| compound | space group | system | functional | remark | result |
|---|---|---|---|---|---|
| sphalerite ZnSe | - | Pt_i | DD-RSH-CAM | a lower state may be missing; a further charge may be stable; this method missed its lab check | most positive stable charge state 2 e; lowest stable charge state 0.00 e |
| luzonite-type Ga0.75Al0.25As | - | Pt_Al, chemically ordered alloy | DD-RSH-CAM | a charge may not be stable | most positive stable charge state 2 e |
| cubic InAs | F-43m, no. 216 | Ni_i | DD-RSH-CAM | a lower state may be missing; a further charge may be stable; this method missed its lab check | most positive stable charge state 2 e; lowest stable charge state 0.00 e |
| ordered In0.25Al0.75As | P-43m, no. 215 | Ge_Al, chemically ordered alloy | HSE06 | this method missed its lab check | most positive stable charge state 1 e; lowest stable charge state -1 e |
| ordered In0.5Al0.5P | P-4m2, no. 115 | Cu_i | DD-RSH-CAM | a lower state may be missing; this method missed its lab check | most positive stable charge state 1 e; lowest stable charge state 0.00 e |
| BiSbTe3 | P2/m, no. 10 | Cu_Bi, chemically ordered alloy | HSE06 | a further charge may be stable; this method missed its lab check | most positive stable charge state 0.00 e; lowest stable charge state -2 e |
| ordered AlSb0.5As0.5 | P-4m2, no. 115 | Cu_i, chemically ordered alloy | DD-RSH-CAM | a lower state may be missing; this method missed its lab check | most positive stable charge state 1 e; lowest stable charge state 0.00 e |
| substitutional Al–S vacancy complex, with Al at the Mo site, in freestanding monolayer 2H-MoS2 | - | - | dielectric-dependent range-separated hybrid r²SCAN | a charge is only barely stable | maximum stable charge state 1 e; most negative stable charge state -2 e |
| ferroelectric LiTaO3 | R3c | Rh on Li's site | r²SCAN with HSE06 band edges | a further charge may be stable; the carriers may be the host's own; a charge may not be stable | most positive stable charge state 5 e |
| corundum-type Ga2O3 | - | Ir_Ga | DD-RSH-CAM | a charge may not be stable; the carriers may be the host's own | most positive stable charge state 4 e |
| Ge4SeS3 | P-1 | interstitial Ru, an ordered alloy | HSE06 | a lower state may be missing; this method missed its lab check | most positive stable charge state 2 e; lowest stable charge state -2 e |
| substitutional Y–Te vacancy complex, with Y at the Mo site, in freestanding monolayer 2H-MoTe2 | - | - | HSE06 | - | maximum stable charge state 0.00 e; most negative stable charge state -2 e |
| ordered Ga0.875Al0.125As | F-43m, no. 216 | Cr_Ga, alloy with ordered site occupancy, 4a crystallographic site with 4 adjacent arsenic atoms, 2.46 Å away on average | HSE06 | this method missed its lab check | most positive stable charge state 1 e; lowest stable charge state -1 e |
| cubic Sc2O3 | - | F_i | DD-RSH-CAM | a lower state may be missing; the guest may have taken a host atom's site; a further charge may be stable; this method missed its lab check | most positive stable charge state 2 e |
| ordered Hf0.5Zr0.5O2 | P2_1, no. 4 | Sr_Hf, chemically ordered alloy | DD-RSH-CAM | a further charge may be stable | most positive stable charge state 0.00 e; lowest stable charge state -2 e |
| ordered Ga0.75Al0.25P | P-43m, no. 215 | Cr_Al, chemically ordered alloy | DD-RSH-CAM | this method missed its lab check | most positive stable charge state 1 e; lowest stable charge state -1 e |
| BN | F-43m, no. 216 | Bi_B | HSE06 | - | most positive stable charge state 2 e; lowest stable charge state 0.00 e |
| Zn4SeS3 | P-43m | Sb on Zn's site, an ordered alloy | r²SCAN with HSE06 band edges | - | most positive stable charge state 2 e; lowest stable charge state -1 e |
| Al4Sb3As | P-43m | Pt on Al's site, an ordered alloy | DD-RSH-CAM | - | most positive stable charge state 1 e |
| stibnite Sb2S3 | Pnma, no. 62 | K_Sb, substitutional on Wyckoff letter c (multiplicity 4), sulfur coordination number 6, mean neighbour distance 2.84 Å | r²SCAN+rVV10 with HSE06 band edges | a further charge may be stable | most positive stable charge state 0.00 e; lowest stable charge state -2 e |
| wurtzite BeO | P63mc | Ir on Be's site | HSE06 | a further charge may be stable | most positive stable charge state 3 e; lowest stable charge state -5 e |
| orthorhombic Ta3N5 | - | K_i | DD-RSH-CAM | a lower state may be missing; this method missed its lab check | most positive stable charge state 1 e; lowest stable charge state 0.00 e |
| ordered Mg0.125Zn0.875Se | F-43m, no. 216 | B_i, chemically ordered alloy | DD-RSH-CAM | a lower state may be missing; the guest may have taken a host atom's site; this method missed its lab check | most positive stable charge state 3 e |
| rock-salt PbS | - | In_Pb | DD-RSH-CAM | this method missed its lab check | most positive stable charge state 1 e; lowest stable charge state 0.00 e |
| zinc-blende ZnS | F-43m, no. 216 | Y_Zn | HSE06 | this method missed its lab check | most positive stable charge state 1 e; lowest stable charge state 0.00 e |
| zinc-blende CdTe | - | Co_Cd | r²SCAN+rVV10 with HSE06 band edges | a charge may not be stable; this method missed its lab check | most positive stable charge state 0.00 e; lowest stable charge state -1 e |
| Al7BN8 | Cm, no. 8 | Cr_Al, ordered compound, not a random alloy, Wyckoff site 4b, 4 × N at d_avg = 1.90 Å | DD-RSH-CAM | a charge may not be stable; this method missed its lab check | most positive stable charge state 3 e |
| ZrSiO4 | I41/amd | B on O's site | HSE06 | a further charge may be stable | most positive stable charge state 5 e |
| monoclinic As2Se3 | P21/c | Cd on As's site, on the 4e site with 3 Se neighbours at a mean 2.42 Å | HSE06 | a charge may not be stable; not checked against measurements | most positive stable charge state 3 e |
| B-Nb2O5 | - | Bi_Nb | DD-RSH-CAM | a further charge may be stable | most positive stable charge state 1 e; lowest stable charge state -2 e |
| ordered Mg0.5Zn0.5O | Pmc2_1, no. 26 | Ni_Mg, chemically ordered alloy | r²SCAN with HSE06 band edges | a further charge may be stable; this method missed its lab check | most positive stable charge state 1 e; lowest stable charge state 0.00 e |
| hexagonal La2O3 | P-3m1, no. 164 | In_La | DD-RSH-CAM | the carriers may be the host's own; a charge may not be stable; a further charge may be stable | most positive stable charge state 2 e |